{"formula": "W_3 cluster on OH/H-terminated Si(100)-(2×1) (one OH and one H per dimer, all OH on the same side of the dimer row)", "case": "minimum-energy geometry found, adsorbate–surface reaction allowed", "xc": "r2SCAN+rVV10", "remark": "this method missed its lab check; it reacts with the surface, and a lower structure may well be missing", "energy per atom relative to the bulk metal [eV]": 2.80, "binding energy per atom against free atoms (positive if bound) [eV]": 5.55}